DFT results

1. amorphous oxide with a metal composition of In:Ga:Zn = 1:1:4, Zn atom (neighbours O at 1.88, 1.89 and 1.97 Å; nearest metal Zn at 2.95 Å; 2.38 Å from the defect) at an O vacancy (charge +2; the missing O was bonded to 1 In and 3 Zn; nearest metals In at 2.0 Å, Zn at 2.4 Å, Zn at 2.4 Å, Zn at 2.5 Å and Zn at 3.1 Å): HSE06 on r2SCAN geometries (remark: such values missed their lab check; a learned potential made the glass) quadrupole coupling C_Q of ⁶⁷Zn 49.2 MHz, field-gradient asymmetry η 0.65
2. amorphous InGaZnO4 with a low mass density of 4.75 g cm⁻³, Zn atom (bonded to 4 O; 3.72 Å from the defect) at an O vacancy (charge 0; the missing O was bonded to 1 In, 1 Ga and 1 Zn; nearest metals In at 1.7 Å, Ga at 1.7 Å, Zn at 2.4 Å, Ga at 3.0 Å and Zn at 3.7 Å): HSE06 on r2SCAN geometries (remark: such values missed their lab check; a learned potential made the glass) quadrupole coupling C_Q of ⁶⁷Zn 29.7 MHz
3. amorphous In-Zn oxide (In:Zn = 1:5), Zn atom (bonded to 4 O; 2.56 Å from the defect) at an O vacancy holding two H (charge +2; as one H on metal and a hydroxyl; the missing O was bonded to 3 In; nearest metals In at 2.1 Å, In at 2.2 Å, In at 2.9 Å, Zn at 3.5 Å and In at 3.6 Å): HSE06 on r2SCAN geometries (remark: such values missed their lab check; a learned potential made the glass) quadrupole coupling C_Q of ⁶⁷Zn 13.3 MHz
4. amorphous oxide with a metal composition of In:Ga:Zn = 3:1:2, Zn atom (bonded to 4 O; 3.41 Å from the defect) at an O vacancy (charge +2; the missing O was bonded to 2 In and 1 Ga; nearest metals In at 2.2 Å, In at 2.5 Å, Ga at 3.0 Å, Ga at 3.1 Å and In at 3.3 Å): DFT (r2SCAN) (remark: such values missed their lab check; a learned potential made the glass; includes a lasting rearrangement of the glass) quadrupole coupling C_Q of ⁶⁷Zn 17.5 MHz, field-gradient asymmetry η 0.56
5. amorphous In-Ga-Zn oxide (In:Ga:Zn = 2:1:1), Zn atom (bonded to 4 O; to 5 O without the defect; 2.22 Å from the defect) at an O vacancy (charge 0; the missing O was bonded to 2 In, 1 Ga and 1 Zn; nearest metals Ga at 1.7 Å, In at 2.0 Å, In at 2.2 Å, Zn at 2.2 Å and Zn at 3.1 Å): DFT (r2SCAN) (remark: such values missed their lab check; a learned potential made the glass; it may ionize in a larger cell) quadrupole coupling C_Q of ⁶⁷Zn 19.0 MHz, field-gradient asymmetry η 0.88
6. amorphous oxide with a metal composition of In:Ga:Zn = 1:3:6, Zn atom (bonded to 4 O at 1.91 to 2.02 Å) (the lower in coupling of 2 such), defect-free quenched configuration #1: LAK on r2SCAN geometries (remark: such values missed their lab check; a learned potential made the glass) quadrupole coupling C_Q of ⁶⁷Zn -20.2 MHz
7. indium zinc oxide (amorphous, 1 In per 3 Zn), Zn atom (bonded to 4 O; 3.90 Å from the defect) (the higher in coupling of 2 such) at an O vacancy holding one H (charge -1; as H on metal; the missing O was bonded to 1 In and 3 Zn; nearest metals Zn at 1.5 Å, Zn at 2.0 Å, Zn at 2.1 Å, In at 2.1 Å and In at 3.5 Å): LAK on r2SCAN geometries (remark: such values missed their lab check; a learned potential made the glass; it may ionize in a larger cell; metals trap two of the electrons, and in HSE06 such forms are almost never as stable as charge +1) quadrupole coupling C_Q of ⁶⁷Zn 20.9 MHz
8. amorphous oxide with a metal composition of In:Ga:Zn = 4:1:1, Zn atom (neighbours O at 1.91, 2.02, 2.16 and 2.16 Å; H at 1.73 Å; nearest metal In at 2.98 Å; 1.73 Å from the defect) at an O vacancy holding one H (charge -1; as H on metal; the missing O was bonded to 2 In, 1 Ga and 1 Zn; nearest metals Zn at 1.8 Å, In at 1.8 Å, Zn at 2.5 Å, In at 2.7 Å and In at 3.5 Å): LAK on r2SCAN geometries (remark: such values missed their lab check; a learned potential made the glass; it may ionize in a larger cell; metals trap two of the electrons, and in HSE06 such forms are almost never as stable as charge +1; the sign means little, as η is near 1) quadrupole coupling C_Q of ⁶⁷Zn 19.6 MHz, field-gradient asymmetry η 0.88
9. amorphous In-Ga-Zn oxide (In:Ga:Zn = 4:2:3), Zn atom (bonded to 3 O; to 4 O without the defect; 2.56 Å from the defect) at an O vacancy holding two H (charge +2; as one H on metal and a hydroxyl; the missing O was bonded to 3 In and 1 Zn; nearest metals In at 2.0 Å, Zn at 2.1 Å, In at 2.3 Å, In at 2.7 Å and Ga at 3.1 Å): HSE06 on r2SCAN geometries (remark: such values missed their lab check; a learned potential made the glass) quadrupole coupling C_Q of ⁶⁷Zn 52.0 MHz
10. amorphous In-Ga-Zn oxide (In:Ga:Zn = 1:3:2), Zn atom (bonded to 4 O at 1.95 to 2.05 Å), defect-free, quenched sample 1: r2SCAN with semicore states (remark: such values missed their lab check; a learned potential made the glass) quadrupole coupling C_Q of ⁶⁷Zn 23.0 MHz
11. amorphous Ga-Zn oxide (Ga:Zn = 1:5), Zn atom (bonded to 4 O; 3.63 Å from the defect) at an O vacancy holding two H (charge 0; as two H on metals; the missing O was bonded to 2 Ga and 1 Zn; nearest metals Ga at 1.7 Å, Zn at 1.9 Å, Ga at 2.9 Å, Zn at 3.4 Å and Zn at 3.6 Å): LAK on r2SCAN geometries (remark: such values missed their lab check; a learned potential made the glass; includes a lasting rearrangement of the glass) quadrupole coupling C_Q of ⁶⁷Zn 36.1 MHz
12. amorphous oxide with a metal composition of In:Ga:Zn = 1:1:2, Zn atom (bonded to 3 O; 3.95 Å from the defect) at an O vacancy (charge +2; the missing O was bonded to 2 Ga and 1 Zn; nearest metals Ga at 1.7 Å, Zn at 1.9 Å, Ga at 1.9 Å, Zn at 3.3 Å and In at 3.3 Å): LAK on r2SCAN geometries (remark: such values missed their lab check; a learned potential made the glass; the structure isn't a minimum in HSE06; includes a lasting rearrangement of the glass) quadrupole coupling C_Q of ⁶⁷Zn 48.0 MHz
13. indium zinc oxide (amorphous, 1 In per 2 Zn), Zn atom (bonded to 4 O; 2.35 Å from the defect) at interstitial H (charge +1; as a hydroxyl; nearest metals Zn at 2.3 Å, Zn at 2.4 Å, In at 2.4 Å, Zn at 2.4 Å and In at 2.8 Å): LAK on r2SCAN geometries (remark: such values missed their lab check; a learned potential made the glass) quadrupole coupling C_Q of ⁶⁷Zn 24.0 MHz
14. amorphous oxide with a metal composition of In:Ga:Zn = 3:2:1, Zn atom (bonded to 4 O and 1 H; to 5 O without the defect; 1.92 Å from the defect) at an O vacancy holding two H (charge +2; as one H on metal and a hydroxyl; the missing O was bonded to 2 In and 1 Zn; nearest metals In at 1.9 Å, Zn at 2.3 Å, In at 2.6 Å, Ga at 2.9 Å and Ga at 3.3 Å): DFT (r2SCAN) (remark: such values missed their lab check; a learned potential made the glass) quadrupole coupling C_Q of ⁶⁷Zn 23.1 MHz, field-gradient asymmetry η 0.63
15. amorphous oxide with a metal composition of In:Ga:Zn = 5:1:6, Zn atom (bonded to 4 O; 3.66 Å from the defect) at interstitial H (charge -1; as H on metal; nearest metals In at 2.1 Å, In at 2.2 Å, In at 2.2 Å, In at 2.9 Å and Zn at 2.9 Å): DFT (r2SCAN) (remark: such values missed their lab check; a learned potential made the glass; usually not the lowest form at this charge) quadrupole coupling C_Q of ⁶⁷Zn -13.3 MHz, field-gradient asymmetry η 0.76